According to evGW0, vacancy-ordered double perovskite cesium hexabromotitanate has a computed band-gap energy of 4.5 eV. Experiment gives it a band gap of 1.8 eV (vacancy-ordered perovskite, direct).
At the DD-RSH-CAM with spin-orbit coupling level, Cs2NaAsI6 [Fm-3m] shows a computed band-gap energy of 2.9 eV.